Computed values

- Pt5Cu2Al7 intermetallic [Cmmm, No. 65], (001) plane strained biaxially by -2.4%, remaining dimensions unchanged: DFT-PBEsol density of electronic states g(E) within roughly 0.4 eV on either side of the Fermi level 0.231 states/eV per atom, ⟨σ∥⟩ (tension positive) -10.68 GPa
- hafnium tantalum molybdenum germanide Hf2TaMoGe2 [Pmc2_1, No. 26]: DFT-PBEsol density of electronic states g(E) within roughly 0.4 eV on either side of the Fermi level 0.294 states/eV per atom
- AuIn2 intermetallic [Pnma, No. 62], biaxially strained by -3% in the (001) plane: OFR2 density of electronic states g(E) within roughly 0.4 eV on either side of the Fermi level 0.363 states/eV per atom
- Fe2ZnGa [I4/mmm]: DFT-r2SCAN density of electronic states g(E) within roughly 0.4 eV on either side of the Fermi level 0.408 states/eV per atom, largest atomic spin magnetic moment 2.658 Bohr magnetons
- strontium titanium iron oxide Sr3TiFe2O9 [P4/mmm, No. 123]: DFT (LDA) density of electronic states g(E) within roughly 0.4 eV on either side of the Fermi level 0.217 states/eV per atom, DOS spin polarization near EF -30.80 %, largest atomic spin magnetic moment 2.600 Bohr magnetons
- HfWMn4 intermetallic [P-3m1, No. 164]: DFT-HSE06 density of electronic states g(E) within roughly 0.4 eV on either side of the Fermi level 0.714 states/eV per atom
- Sn7SiC4 [P3m1, No. 156]: DFT-r2SCAN density of electronic states g(E) within roughly 0.4 eV on either side of the Fermi level 0.266 states/eV per atom
- Mg3PdAu5Zn3 [Imm2]: DFT-r2SCAN density of electronic states g(E) within roughly 0.4 eV on either side of the Fermi level 0.247 states/eV per atom
- Zr3PtPdNiCd3 [P-62m, No. 189]: LAK density of electronic states g(E) within roughly 0.4 eV on either side of the Fermi level 0.696 states/eV per atom
- MgMnCo2 intermetallic [R-3m, No. 166]: DFT-r2SCAN (remark: doubtful) density of electronic states g(E) within roughly 0.4 eV on either side of the Fermi level 0.767 states/eV per atom, elastic tensor component C11 61.22 GPa, elastic tensor component C12 52.34 GPa, elastic tensor component C13 55.85 GPa, elastic tensor component C33 224.5 GPa, elastic tensor component C44 63.23 GPa
- zinc platinum oxide Zn2PtO4 [Imma, No. 74], Imma-ordered, unlike-pair fraction 62%: DFT (LDA) density of electronic states g(E) within roughly 0.4 eV on either side of the Fermi level 0.489 states/eV per atom, energy relative to the Cmmm ordering 336.4 meV/atom
- Co2MnGa [P4/mmm], P4/mmm order with 33% unlike pairs: DFT-PBEsol density of electronic states g(E) within roughly 0.4 eV on either side of the Fermi level 0.707 states/eV per atom, DOS spin polarization near EF 61.12 %, largest atomic spin magnetic moment 2.614 Bohr magnetons, energy relative to the Fm-3m ordering 68.29 meV/atom [experiment: Co2MnGa (L21, Fm-3m): ordered moment 3 μB (for Mn)]
- MgGeAl2In2Se8 [Cm], on the lattice of MgGeAl2In2S8: DFT-r2SCAN density of electronic states g(E) within roughly 0.4 eV on either side of the Fermi level 0.105 states/eV per atom
- Al3B3N4As2 [P3m1, No. 156]: r2SCAN+rVV10 (remark: doubtful: the average over energy may be far from the value at the Fermi level itself, and can even change the other way) density of electronic states g(E) within roughly 0.4 eV on either side of the Fermi level 0.092 states/eV per atom
- iron cobalt silicide FeCoSi [Pnma, No. 62], biaxially strained by +1.2% in the (010) plane: HISS density of electronic states g(E) within roughly 0.4 eV on either side of the Fermi level 0.289 states/eV per atom, DOS spin polarization near EF -31.77 %, largest atomic spin magnetic moment 2.772 Bohr magnetons
- palladium platinum silicide PdPt3Si4 [P-1, No. 2], -4.5% uniaxial deformation along [100]: HISS+SOC density of electronic states g(E) within roughly 0.4 eV on either side of the Fermi level 0.197 states/eV per atom
- MnFe2Al4 intermetallic [R-3m, No. 166]: DFT-r2SCAN density of electronic states g(E) within roughly 0.4 eV on either side of the Fermi level 0.521 states/eV per atom, largest atomic spin magnetic moment 3.501 Bohr magnetons
- lanthanum nickel sulfide La3Ni2S6 [I4/mmm, No. 139], biaxially strained by +2.4% in the (001) plane: rMS-RPBEl density of electronic states g(E) within roughly 0.4 eV on either side of the Fermi level 0.462 states/eV per atom
- YRu3AlSn intermetallic [P6_3/mmc, No. 194], (0001) plane strained biaxially by +3.6%, remaining dimensions unchanged: DFT-PBEsol density of electronic states g(E) within roughly 0.4 eV on either side of the Fermi level 1.183 states/eV per atom, total energy per atom referenced to zero strain 44.45 meV/atom, ⟨σ∥⟩ (tension positive) 10.22 GPa
- Ni5AuCu4Bi2 intermetallic [Cm, No. 8]: optB88-vdW density of electronic states g(E) within roughly 0.4 eV on either side of the Fermi level 0.613 states/eV per atom
- NbW3Co8 intermetallic [P-4m2, No. 115]: HSE12 density of electronic states g(E) within roughly 0.4 eV on either side of the Fermi level 0.321 states/eV per atom, DOS spin polarization near EF -9.95 %, largest atomic spin magnetic moment 2.287 Bohr magnetons
- Y6SiGe5 [C2, No. 5], fixed Zr6SiGe5 cell: DFT-PBEsol density of electronic states g(E) within roughly 0.4 eV on either side of the Fermi level 0.604 states/eV per atom
- Nb6MoRu intermetallic [Cmmm, No. 65]: DFT-r2SCAN density of electronic states g(E) within roughly 0.4 eV on either side of the Fermi level 0.713 states/eV per atom, energy relative to the I4/mmm ordering -0.202 meV/atom
- Sc4HfTaCo6 intermetallic [I4/mmm, No. 139]: DFT-PBEsol density of electronic states g(E) within roughly 0.4 eV on either side of the Fermi level 0.741 states/eV per atom, DOS spin polarization near EF 8.35 %, G_VRH 61.99 GPa, Young's modulus (Voigt–Reuss–Hill average) 161.9 GPa, elastic tensor component C11 231.8 GPa, elastic tensor component C12 106.4 GPa